DFT results

compound	symmetry	theory	result
tetragonal Mg<sub>3</sub>Sc<sub>4</sub>	I4/mmm	r2SCAN+rVV10, for its lowest face	surface energy 0.85 J m⁻²; WF 3.17 eV
orthorhombic Ca<sub>3</sub>O<sub>7</sub>Sn<sub>2</sub>	Cmc2<sub>1</sub>	r2SCAN meta-GGA	crystallographic density D<sub>x</sub> 4.99 g/cm^3; energy above the convex hull of competing phases 25 meV atom⁻¹; energy of cohesion 5.31 eV/atom